Simulation summary

In the lab, CaTiSiO5 (C2/c) shows a refractive index of 1.86 (titanite, at 589 nm, least principal value). In the lab, CaTiSiO5 (titanite, P21/c) shows a size of the birefringence of 0.121 (at 589 nm). Calculations on CaTiSiO5 (calcium titanosilicate) (space group C2/c, monoclinic) with r2SCAN with independent particles and HSE06's gap, at long wavelengths yield a static birefringence Δn (IPA) of 0.157 and a static refractive index in the independent-particle approximation of 1.94. Calculations on CuHoO3 (space group Pbcm, orthorhombic) with r2SCAN+U with independent particles and r2SCAN+U's gap, at long wavelengths yield a static birefringence Δn (IPA) of 0.577 and a static refractive index in the independent-particle approximation of 2.70.